Q: What does r2SCAN meta-GGA give for Sn diffusion along the coincidence interface of Cu(111) with bcc Ta(110) (CSL-type match of 14:10 surface cells, in-plane rotation 10.2°, Ta strain 3.1% and -2.7%) (remark: this method missed its lab check; an idealized interface)?
A: The energy of the substitutional Sn above the most stable state of Sn there is 0.00 eV and the energy of the pair of substitutional Sn and a vacancy on Cu sites above the most stable state of Sn there is 0.28 eV.

Task: estimate the RPBE result for Sn diffusion along the coincidence interface of Ir(111) with Ti-terminated TiN(111) (matched at 16:13 surface cells, rotated by 13.9°, TiN strained by 0.8% and 0.8%) (remark: the same calculation in r2SCAN missed its lab check; an idealized interface).
Answer: energy of the substitutional Sn above the most stable state of Sn there 0.00 eV